Calculated properties

formula, space group, functional, Eg (PBE0) [eV]
witherite (BaCO3), -, PBE0, 7.05
SrBeSi2N4, P-62c, PBE0, 4.91